Simulation summary

Crystal; Space group; System; Method; Remark; Defect formation enthalpy ΔHf [eV]
TaNbN2; P-3m1; neutral N vacancy, 36-atom cell, from the pure elements; vdW-DF3-opt1; doubtful: it includes the strain energy of another functional's geometry; 4.12
hexagonal LiCdBO3 (lithium cadmium borate); P-6; neutral V(Cd), vs. pure elements, 36 atoms/cell; MACE-MPA-0 (machine-learned potential); -; 3.95
BaPdBiSb; P21/m; neutral Pd vacancy, 32-atom cell, from the pure elements; hybrid DFT (HSE06); doubtful: it includes the strain energy of another functional's geometry; 1.27
tetragonal Ba2Hf2O7Sr; I4/mmm; neutral Sr(Hf), vs. pure elements, 24 atoms/cell; PET-OMat-S (machine-learned potential); -; 9.46
hexagonal C2InSZr4; P-6m2; neutral V(C), vs. pure elements, 32 atoms/cell; MS0; doubtful: it includes the strain energy of another functional's geometry; 3.20
La3InSn3; P-1; neutral La vacancy (8-fold site), 28-atom cell, from the pure elements; hybrid DFT (HSE06); doubtful: it includes the strain energy of another functional's geometry; 3.08
CsC2O2; C2/m; neutral Cs interstitial, 40-atom cell, from the pure elements; DFT (PBEsol); -; 1.01
tetragonal Ag3CuI4; I-42m; neutral V(Cu), vs. pure elements, 32 atoms/cell; hybrid DFT (HSE06); doubtful: it includes the strain energy of another functional's geometry; 1.23
PdNiGe; P4/nmm; neutral Ge-on-Ni antisite, 24-atom cell, from the pure elements; DFT (PBEsol); -; 2.82
trigonal CNNbTa; P3m1; neutral V(Ta) (next to 3 C and 3 N), vs. pure elements, 48 atoms/cell; rev-vdW-DF2; doubtful: it includes the strain energy of another functional's geometry; 3.89
MgPb5S2Se4; P-1; neutral Se vacancy (next to 6 Pb), 36-atom cell, from the pure elements; MACE-MPA-0 (machine-learned potential); -; 1.95
orthorhombic Cr3Ni5; Cmmm; neutral V(Cr) (next to 2 Cr and 10 Ni), Ni-rich case, periodic cell with 32 atoms; DFT (PBEsol); doubtful; 1.68
monoclinic ordered Mg0.375Cd0.625Te; Pm; neutral V(Mg) (site 3 of 3), vs. pure elements, 32 atoms/cell; r²SCAN+D3(BJ)-ATM; doubtful: it includes the strain energy of another functional's geometry; 4.21
Zr3S4Te2; P3m1; neutral S vacancy (site 2 of 4), 36-atom cell, from the pure elements; DFT (LDA); doubtful: it includes the strain energy of another functional's geometry; 4.55
GaN; P42/mnm; neutral Cu interstitial, 32-atom cell, Ga-rich; PBEsol+D3(BJ); doubtful: it includes the strain energy of another functional's geometry; 4.53
orthorhombic Ag3Ba5; Fmmm; neutral He(i), Ba-rich case, periodic cell with 32 atoms; hybrid DFT (HSE06); doubtful: it includes the strain energy of another functional's geometry; 0.75
tetragonal GaSrZn3; I4mm; neutral V(Ga), vs. pure elements, 25 atoms/cell; DFT (PBEsol); -; 1.35
orthorhombic C2GaZr4; Cmcm; neutral Zr(Ga), vs. pure elements, 42 atoms/cell; r²SCAN-L; doubtful: it includes the strain energy of another functional's geometry; 3.31
TiIr4Zn2Ga; P4/mmm; neutral Ti vacancy, 32-atom cell, from the pure elements; r²SCAN+SOC; doubtful: it includes the strain energy of another functional's geometry; 5.25
orthorhombic GaInPSb; I212121; neutral Ga(In), vs. pure elements, 32 atoms/cell; DFT (PBEsol); -; -0.22
monoclinic As4Ga3In4P3; Cm; neutral P(Ga) (site 1 of 3), vs. pure elements, 42 atoms/cell; vdW-DF-C09; doubtful: it includes the strain energy of another functional's geometry; 2.16
tetragonal AlFe2GaRh2Ti2; P-4m2; neutral V(Ti) (site 2 of 2), vs. pure elements, 32 atoms/cell; MACE-MPA-0 (machine-learned potential); -; 3.51
orthorhombic NbPtRhRu; Pmmm; neutral V(Ru), vs. pure elements, 32 atoms/cell; PET-OMat-S (machine-learned potential); -; 1.56
tetragonal As4La2MgPd3; P-4m2; neutral V(Pd) (4-fold site), vs. pure elements, 40 atoms/cell; hybrid DFT (HSE06); doubtful: it includes the strain energy of another functional's geometry; 1.59